Calculated properties

formula; symmetry; case; method; result
AlGa7P4As4; P-1, no. 2; -; DFT (PBEsol); "N(E) within ~0.4 eV of E_F 0.376 states/eV per atom; highest phonon frequency at q = 0 for the cell used in the calculation 301.7 cm^-1; energy relative to the composition-weighted average of Al2PAs and Ga2PAs in their C2/m forms 5.643 meV/atom"
Y8Ge3PS4; R-3m, no. 166; neutral native phosphorus interstitial, supercell of 32 atoms; hybrid DFT (HSE06); N(E) within ~0.4 eV of E_F 0.193 states/eV per atom
Rh; -; substitutional cobalt, 1 out of 27; r2SCAN+rVV10; "N(E) within ~0.4 eV of E_F 1.312 states/eV per atom; degree of spin polarisation around E_F 4.85 %; total spin moment m_s of the cell 3.463 μ_B; largest local magnetic moment (spin contribution) 2.184 μ_B"
CoNi7; Fm-3m, no. 225; -; OFR2; "N(E) within ~0.4 eV of E_F 1.311 states/eV per atom; degree of spin polarisation around E_F -72.83 %; largest local magnetic moment (spin contribution) 1.750 μ_B"
D022 TaPd3; I4/mmm; Mo substituting for Pd (site 1 of 2), 1 in 27; hybrid DFT (HSE06); N(E) within ~0.4 eV of E_F 0.332 states/eV per atom
Zr3N2; R-3c; -; hybrid DFT (HSE06); N(E) within ~0.4 eV of E_F 0.355 states/eV per atom
MgZnGa6; P4/mmm, no. 123; neutral magnesium vacancy defect, supercell of 32 atoms; DFT (PBEsol); N(E) within ~0.4 eV of E_F 0.369 states/eV per atom
Pt2AsN3; P21, no. 4; -; DFT (r2SCAN); N(E) within ~0.4 eV of E_F 0.143 states/eV per atom
Zr3Ti4As4; Immm, no. 71; germanium replacing arsenic (8-fold site), x_Ge = 25%; hybrid DFT (HSE06); N(E) within ~0.4 eV of E_F 0.462 states/eV per atom
Fe4Co3Ni9; P-4m2, no. 115; -; hybrid DFT (HSE06); "N(E) within ~0.4 eV of E_F 0.210 states/eV per atom; degree of spin polarisation around E_F -11.11 %; largest local magnetic moment (spin contribution) 3.518 μ_B"
TaTiV2Si2; P4mm, no. 99; -; WC; N(E) within ~0.4 eV of E_F 0.506 states/eV per atom
TaMo3Si2Ge6; Pm, no. 6; tungsten replacing molybdenum (next to 5 Ge and 4 Si), 1 out of 6; DFT (PBEsol); N(E) within ~0.4 eV of E_F 0.222 states/eV per atom
Hf2TaNbN2; P4mm, no. 99; -; SG4; "N(E) within ~0.4 eV of E_F 0.470 states/eV per atom; energy relative to the composition-weighted average of HfNbN and HfTaN in their P4/nmm forms -1.419 meV/atom"
Sr4Ga3Ge; Pmm2, no. 25; calcium replacing strontium (next to 5 Ga and 2 Ge), 1 out of 16; r2SCAN+SOC; N(E) within ~0.4 eV of E_F 0.592 states/eV per atom
RuFeIr4; Pmmm, no. 47; neutral ruthenium-on-iridium antisite defect (next to 4 Fe, 7 Ir and 1 Ru), supercell of 36 atoms; DFT (PBEsol); "N(E) within ~0.4 eV of E_F 1.013 states/eV per atom; degree of spin polarisation around E_F -1.13 %; total spin moment m_s of the cell 10.85 μ_B; largest local magnetic moment (spin contribution) 2.136 μ_B"
Ca2RhZn3; R-3m, no. 166; -; DFT-LDA; N(E) within ~0.4 eV of E_F 0.601 states/eV per atom